Calculated properties

Q: What does HSE06 give for a C dangling bond (backed by three C, a C on a Si site of the top layer) near the interface of SiO2 on the polar faces of 4H-SiC (model 4) (0.9 Å into the 4H-SiC from interface 1, the Si face, (0001), of 4H-SiC against SiO2, total charge -1, reaction: C-H + H in a bond of the channel → bare C + H2) (remark: one path at one site in one model; the bonds that change differ from those named; this method missed its lab check)?
A: The energy barrier from the initial state to the transition state is 1.78 eV, the reverse activation energy is 0.45 eV and the energy of the final state relative to the initial state is 1.33 eV.

Q: What does r2SCAN give for a Ge dangling bond (backed by two Ge and one O) near the interface of GeO2 on Ge(001) (0.9 Å into the Ge from interface 1, total charge 0, reaction: Ge• + H2O → Ge-OH + H) (remark: one path at one site in one model; the released atom ends up bonded, not free; an end point may not be fully relaxed; more than one step, with one saddle converged; the path dips below its start; not checked against measurements)?
A: The energy barrier from the initial state to the transition state is 1.58 eV.

Task: estimate the HISS result for a Ge dangling bond (backed by two Ge and one Si) near the interface of SiO2 on relaxed Si0.25Ge0.75(001) (0.5 Å into the Si0.25Ge0.75 from interface 2, total charge 0, reaction: Ge-H → bare Ge + H in a nearby bond) (remark: one path at one site in one model; the same calculation in HSE06 missed its lab check).
Answer: energy barrier from the initial state to the transition state 2.68 eV

Q: What does HISS give for regular Zn-O bonding site near the all-amorphous interface of Al2O3 on InGa3Zn2O8 (0.5 Å into the amorphous InGa3Zn2O8 from interface 2, total charge 0, reaction: Zn-O + H2 → Zn-H + H-O) (remark: one path at one site in one model; the H2 is bound to the site; the start is hardly a minimum; not checked against measurements)?
A: The energy barrier from the initial state to the transition state is 0.03 eV and the energy of the final state relative to the initial state is -0.25 eV.

Q: What does HISS give for O-vacancy defect near the interface of an amorphous HfO2 film on amorphous SiO2 (0.8 Å into the amorphous SiO2 from interface 1, total charge +1, reaction: H in the O vacancy → the vacancy + H on a nearby anion) (remark: one path at one site in one model; not checked against measurements)?
A: The energy barrier from the initial state to the transition state is 1.28 eV, the reverse activation energy is 1.93 eV and the energy of the final state relative to the initial state is -0.65 eV.

Task: estimate the HSE06 result for regular Hf-O bonding site near the all-amorphous interface of HfO2 on In2O3 (2.0 Å into the amorphous HfO2 from interface 1, total charge 0, reaction: among the atoms of Hf-O + HF, a step that breaks O-H and forms O-H) (remark: one path at one site in one model; a more direct path may be much lower; an end point may not be fully relaxed; more than one step, with one saddle converged; not checked against measurements).
Answer: energy barrier from the initial state to the transition state 0.68 eV and reverse activation energy 0.19 eV

Task: estimate the HISS result for host O atom near the interface of a-HfO2 on a-In3GaZn2O8 (1.7 Å into the amorphous In3GaZn2O8 from interface 1, total charge +1, reaction: O-H → H on another O, sought towards the channel's middle) (remark: one path at one site in one model; not checked against measurements).
Answer: energy barrier from the initial state to the transition state 0.79 eV

Task: estimate the RPBE result for a regular Al-O bond near the interface of amorphous Al2O3 on amorphous InGaZnO4 (0.1 Å into the amorphous InGaZnO4 from interface 1, total charge 0, reaction: Al-O + H2 → Al-H + H-O) (remark: one path at one site in one model; the bonds that change differ from those named; a doubtful saddle; no saddle lies above both ends; not checked against measurements).
Answer: energy barrier from the initial state to the transition state 1.51 eV and reverse activation energy 0.00 eV